DFT results

formula; symmetry; case; method; remark; result
MgNi4P2(11-20) surface; R-3m; 5.6 Å film; DFT-PBEsol; -; density of states within about 0.2 eV of the Fermi energy 0.583 states/eV per atom
Hf4PdCu; P4/mmm; -; DFT-PBEsol; -; "density of states within about 0.2 eV of the Fermi energy 0.593 states/eV per atom; isotropic shear modulus μ (Hill approximation) 50.49 GPa; Young's modulus E in the Hill approximation 135.1 GPa; elastic stiffness constant C11 219.5 GPa; elastic stiffness constant C12 70.99 GPa; elastic stiffness constant C13 127.0 GPa"
HfZrSi2(110) surface; P4/mmm; 10.6 Å film; DFT-r2SCAN; doubtful; density of states within about 0.2 eV of the Fermi energy 0.229 states/eV per atom
LaIrIn2; Cmcm; (001) surface, 16.3 Å film; rev-vdW-DF2; -; density of states within about 0.2 eV of the Fermi energy 0.587 states/eV per atom